DFT results

| crystal | symmetry | functional | result |
|---|---|---|---|
| Li10MgCd2H16 | R-3m | r2SCAN meta-GGA | ionisation energy of a hydrogen-like donor 88.08 meV; donor Bohr radius 7.1 angstrom; total (electronic + ionic) dielectric constant ε0 for screening of a point charge 11.2 |
| layer of silicon 20 nm thick, doped with 4×10²⁰ cm⁻³ arsenic on a substrate with 1×10¹⁸ cm⁻³ indium and held at 1150 °C for 0.6 s with the interstitial concentration scaled by a factor of 3 | - | VASP (LDA) | drive-in length 11.4 nm; R_sheet 262 Ω/sq; junction abruptness 1.30 nm/decade; N_active at the surface 19.5 10¹⁹ cm⁻³ |